Crystal & Symmetry & Functional & Remark & Result \\
\hline
Ti$_{3}$Co$_{2}$Au$_{2}$ & #139 & r2SCAN & the magnetic order is undecided & largest atomic moment 1.59 μB; magnetisation 0.33 T; size of the spin polarisation at Fermi level 22 %; lead of parallel spins over the best other order 1 meV per magnetic atom \\
Ca$_{2}$NiTeO$_{6}$ & #14 & r2SCAN & - & largest atomic moment 1.65 μB; magnetisation 0.00 T; lead of parallel spins over the best other order -7 meV per magnetic atom \\